DFT results

HSE06 gives the (010) surface plane of Sr₂N₂Cl in C2/c, monoclinic (6.1 Å thick layer) a N(E) within ~0.2 eV of EF of 0.278 states/eV per atom.
optB86b-vdW predicts that a neutral Au vacancy in BaAu2O2 in I41/amd (30-atom cell, from the pure elements) (remark: doubtful: it includes the strain energy of another functional's geometry) has an E_form of 0.8 eV.